First-principles data

| crystal | symmetry | system | method | remark | result |
|---|---|---|---|---|---|
| β-silicon nitride | P6$_{3}$/m, no. 176 | Si monovacancy, charge 0, spin 1, about Cs symmetry, nucleus: Si with 4 N at 1.70 to 1.74 Å, 1.7 Å from the atom with the most spin, mean of 2 alike | HSE06 | the isotropic part lacks core polarization | ²⁹Si A-tensor principal component of least magnitude 15.1 MHz; ²⁹Si principal hyperfine coupling constant (intermediate in magnitude) 16.4 MHz; largest-magnitude principal value of the ²⁹Si hyperfine tensor 16.5 MHz |
| unsupported 2-cation-layer ZrO$_{2}$ (100) slab cleaved from the antipolar Pbca phase | - | indices defined for lattice constants 10.1, 5.3, 5.1 Å, nothing adsorbed | LDA on r²SCAN+rVV10 geometries | not checked against measurements | γ$_{surf}$ (mean of both faces) 1.79 J/m^2; energy with respect to the bulk monoclinic (P21/c) phase 1518.7 meV per cation; E(parent bulk) − E(monoclinic P21/c bulk) 26.4 meV per cation; size of the vacuum-level shift from one face to the other 0.00 eV |
| Cu2O(100) with 5.6 bridging OH per nm² (a model of copper's native oxide) | - | reaction C2H3O2* + H2O → AcOH + OH* at a full inhibitor layer of acetic acid (bound by AcOH + OH* → C2H3O2* + H2O; 5.6 per nm²), 1.43 nm² cell | rev-vdW-DF2//r²SCAN+rVV10 | r2SCAN+rVV10 missed its lab check on layers' densities and losses; the reference surface relaxed to a lower form; the top comes before the co-reactant splits | E$_{a}$ from the adsorbed state 0.83 eV; apparent barrier (transition state vs. separated reactants) 0.50 eV |
| the gas-phase reaction PH2(NHtBu) → PH + tBuNH2 | - | - | CCSD(T)//PBE0-D3(BJ) | not checked against measurements | reaction enthalpy at 298 K 196.0 kJ/mol |